DFT results

Q: What does DFT (PBEsol) give for the W_Ta defect in Co5RuTa2 in No. 65 (substitution level 1/8)?
A: The energy of substitution is 0.56 eV.

Task: estimate the DFT (PBEsol) result for Sn substituting for Tl in Hf2TlC in P63/mmc (1 in 8).
Answer: energy of substitution -0.73 eV

Task: estimate the optB88-vdW result for the Nb_Ni defect in CsCl-type nickel monoaluminide (substitution level 1/16) (remark: doubtful: it includes the strain energy of another functional's geometry).
Answer: energy of substitution 2.24 eV

Task: estimate the r2SCAN+rVV10 result for the I_Te defect (next to 3 W) in MoWSe2Te2 in No. 25 (substitution level 1/8).
Answer: energy of substitution 0.92 eV

Task: estimate the r2SCAN meta-GGA result for the In_Mg defect in SnTi2Mg in No. 123 (substitution level 1/8).
Answer: energy of substitution -0.37 eV

Task: estimate the PBEsol+D3 result for Pb substituting for Ba in BaLa2ZnO5 in I4/mcm (1 in 4) (remark: doubtful: it includes the strain energy of another functional's geometry).
Answer: energy of substitution 4.32 eV

Task: estimate the HSE06 hybrid DFT result for Y substituting for La (7-fold site) in La3AuS6 in P-1 (1 in 9).
Answer: energy of substitution 0.32 eV

Task: estimate the r2SCAN meta-GGA result for the As_Se defect in ordered SnSe0.25Te0.75 in No. 65 (substitution level 1/4) (remark: doubtful).
Answer: energy of substitution 0.88 eV

Task: estimate the HSE06 hybrid DFT result for the Cu_Pd defect in AlNiPd4P in No. 123 (substitution level 1/16).
Answer: energy of substitution 1.00 eV

Q: What does r2SCAN+rVV10 give for the Ca_K defect in β-KP2SbSe6 (substitution level 1/4) (remark: doubtful: it includes the strain energy of another functional's geometry)?
A: The energy of substitution is -0.50 eV.

Task: estimate the HSE06 hybrid DFT result for the Mn_V defect in vanadium(IV) oxyfluoride (VOF2) in No. 34 (substitution level 1/8) (remark: doubtful: it includes the strain energy of another functional's geometry).
Answer: energy of substitution 5.04 eV

Q: What does r2SCAN+D3(BJ) give for the S_O defect (site 1 of 2) in HfY2MgO6 in No. 146 (substitution level 1/24)?
A: The energy of substitution is 4.12 eV.

Q: What does r2SCAN+SOC give for the P_Se defect (site 2 of 2) in Ti3S4Se2 in No. 156 (substitution level 1/8) (remark: doubtful: it includes the strain energy of another functional's geometry)?
A: The energy of substitution is 1.87 eV.

Q: What does r2SCAN+rVV10 give for the Mn_Zn defect (site 3 of 4) in Zn2MgO3 in No. 38 (substitution level 1/8)?
A: The energy of substitution is -0.50 eV.

Task: estimate the r2SCAN meta-GGA result for Cu substituting for Ni in ZrNiSi2 in Cmcm (1 in 8).
Answer: energy of substitution 1.43 eV

Q: What does r2SCAN+rVV10 give for Pd substituting for Rh in LiScRhSb in F-43m (1 in 8) (remark: doubtful)?
A: The energy of substitution is 1.16 eV.